Compound, Space group, Case, Functional, Remark, Result
Nb8AsP7, Cmm2, "neutral As-on-Nb antisite (site 2 of 5), 32-atom cell", OFR2, -, density of states within about 0.4 eV of the Fermi level 0.367 states/eV per atom
Ti3Pt2NiSi3, #44, -, r²SCAN, -, volume 16 Å³/atom
VMo2TaS8, Pmm2, -, rVV10, -, density of states within about 0.4 eV of the Fermi level 0.549 states/eV per atom
Au8In, #12, "neutral C_i, 27-atom cell", GGA-PBEsol, -, largest shift of a host atom 0.147 Å
Zr2Ti4NbN7, #71, "Mn_Ti (site 1 of 2), 25% Mn", r²SCAN, -, lattice constant a 3.100 Å; lattice constant b 4.372 Å; lattice constant c 21.82 Å; mean distance from the doped site to its 6 nearest neighbours 2.222 Å; change in volume per atom 1.171 %
KScIn2Br6, #146, "neutral V_In (site 1 of 2), 30-atom cell", MS0, doubtful, net spin moment of the cell 1 μB
Cr2NiB2, #71, "(010) surface plane, 10.8 Å film", HSE, doubtful: it includes the strain energy of another functional's geometry, surface energy 3.6 J/m2
HfMo2Ti2S5Se5, #8, -, PBEsol+DMFT, -, largest lasting moment of a d shell in the paramagnet 0.723 μB; largest instantaneous moment of a d shell 1.936 μB; mass enhancement of the quasiparticles 1.421